First-principles data

Compound; System; Functional; Remark; Result
amorphous MoO3 with 4.1 OH per nm² (a model of molybdenum's native oxide), carrying the product of Ru(chd)(CO)3 → Ru(chd)(CO)2* + CO; reaction Ru(chd)(CO)2* + H2 → Ru(chd)(CO)(H2)* + CO, 1.46 nm² cell; r2SCAN+rVV10; "not checked against measurements; one patch of a glass that a learned potential made; the precursor's own reaction is doubtful"; ΔEr for non-interacting reactants going to non-interacting products 1.25 eV
bare Cu(111); reaction Ru(PhEt)(Et-chd) → RuC8H12* + C8H10* (Ru(PhEt)(Et-chd) = (1-ethyl-1,4-cyclohexadiene)(ethylbenzene)ruthenium), 1.48 nm² cell; r2SCAN+rVV10; "not checked against measurements; a structure isn't fully relaxed"; E(adsorbed products) − E(separated reactants), with the surface annealed -1.70 eV
amorphous Si3N4 with 4.3 NH2 and 4.3 NH per nm²; "reaction Ru(acac)2(CO)2 → RuC12H14O6* (in which the surface's Si-N bond parts; Ru(acac)2(CO)2 = bis(acetylacetonato)dicarbonylruthenium), 2.33 nm² cell"; ωB97M-V//r2SCAN+rVV10; "not checked against measurements; its edge-sharing tetrahedra may be unusually reactive; one patch of a glass that a learned potential made; the slab has a lower form"; ΔE, separated reactants → adsorbed products -0.84 eV
amorphous SiO₂ with 4.1×10¹⁴ OH/cm²; "reaction O-H* + CoCp(CO)2 → O-Co(CO)2* + CpH (CoCp(CO)2 = dicarbonyl(cyclopentadienyl)cobalt) at a full inhibitor layer of acetic acid (bound by AcOH + OH* → C2H3O2* + H2O; 3.4 per nm²), 1.45 nm² cell"; HSE06-D3(BJ)//r2SCAN+rVV10; "not checked against measurements; one patch of a glass that a learned potential made; the slab has a lower form"; "ΔE, separated reactants → adsorbed products 1.72 eV; ΔEr for non-interacting reactants going to non-interacting products 1.41 eV"
native cobalt oxide, modelled as wurtzite CoO(0001) with 5.7 bridging OH/nm²; reaction RuCpEt(CO)2 → Ru(C5H5)Et(CO)* + CO (RuCpEt(CO)2 = dicarbonyl(cyclopentadienyl)(ethyl)ruthenium), 1.40 nm² cell; rev-vdW-DF2//r2SCAN+rVV10; "not checked against measurements; other bonds change too; this method nearly closes the oxide's gap"; "ΔEr for non-interacting reactants going to non-interacting products 1.05 eV; product desorption energy 0.70 eV"
Si(100)-2×1:Cl, with a single Cl on every dimer atom; reaction Cl* + MoOCl4 → MoOCl5* (bound by one of its O in the place of that Cl), 1.18 nm² cell; optB88-vdW//r2SCAN+rVV10; not checked against measurements; ΔE, separated reactants → adsorbed products -0.25 eV
clean tungsten (110) surface; "reaction C3H4F3S* → C3H4F3* + S* at a full inhibitor layer of CF3C2H4SH (bound by CF3C2H4SH → C3H4SF3* + ½ H2; 6.1 per nm²), 1.48 nm² cell"; RPBE//r2SCAN+rVV10; "r2SCAN+rVV10 missed its lab check on layers' densities and losses; the products may lie far above their lowest places"; reaction energy with products adsorbed 0.05 eV
clean ruthenium (0001) surface; "reaction Co(CO)3(NO) → Co(CO)3* + NO* at a full inhibitor layer of (dimethylamino)trimethylsilane (bound by SiMe3(NMe2) → SiC5H14N* + ½ H2; 1.9 per nm²), 1.57 nm² cell"; rev-vdW-DF2//r2SCAN+rVV10; "not checked against measurements; the inhibitors move aside, over an unknown barrier"; ΔE, separated reactants → adsorbed products -3.04 eV
OH-covered m-HfO₂(1̄11) (terminal hydroxyls: 2.3 nm⁻², bridging hydroxyls: 2.3 nm⁻²); "reaction Ru(tmm)(CO)3 → RuC7H6O3* (in which the surface's O-H bond parts; Ru(tmm)(CO)3 = tricarbonyl(trimethylenemethane)ruthenium) at a full inhibitor layer of (dimethylamino)trimethylsilane (bound by SiMe3(NMe2) + H* → SiC3H9* + C2H7N; 3.1 per nm²), 1.31 nm² cell"; ωB97M-V//r2SCAN+rVV10; "not checked against measurements; other bonds change too"; ΔE, separated reactants → adsorbed products 2.59 eV
amorphous Al₂O₃ with 7.2×10¹⁴ OH/cm²; "reaction [C6H6N]* + GaCl3 → Cl* + [C6H6N]GaCl2 at a full inhibitor layer of aniline (bound by aniline + OH* → C6H6N* + H2O; 4.5 per nm²), less one molecule per cell,, 1.11 nm² cell"; HSE06-D3(BJ)//r2SCAN+rVV10; "not checked against measurements; one patch of a glass that a learned potential made; the slab has a lower form"; ΔEr for non-interacting reactants going to non-interacting products 0.32 eV
clean TiN(100); "reaction Ru(tmm)(CO)3 → Ru(tmm)(CO)2* + CO* (Ru(tmm)(CO)3 = tricarbonyl(trimethylenemethane)ruthenium) at a full inhibitor layer of iodoethane (bound by EtI → C2H5* + I*; 1.7 per nm²), 1.78 nm² cell"; r2SCAN+rVV10; not checked against measurements; ΔE, separated reactants → adsorbed products -1.41 eV
clean cobalt (0001) surface; "reaction Ru(tmm)(CO)3 → Ru(tmm)(CO)2* + CO* (Ru(tmm)(CO)3 = tricarbonyl(trimethylenemethane)ruthenium) at a full inhibitor layer of trimethoxy(propyl)silane (bound by Si(nPr)(OMe)3 → SiC6H15O3* + ½ H2; 1.4 per nm²), 1.47 nm² cell"; r2SCAN+rVV10; "not checked against measurements; the inhibitors move aside, over an unknown barrier"; ΔE, separated reactants → adsorbed products -2.01 eV
amorphous WO3 with 4.1 OH per nm² (a model of tungsten's native oxide), carrying the product of O-H* + Ru(C6H6)(chd) → O-Ru(C6H6)(chd·H)*; reaction Ru(C6H6)(chd·H)* + H2 → RuH(C6H6)* + chd·H2, 1.46 nm² cell; r2SCAN+rVV10; "not checked against measurements; one patch of a glass that a learned potential made"; ΔEr for non-interacting reactants going to non-interacting products 0.01 eV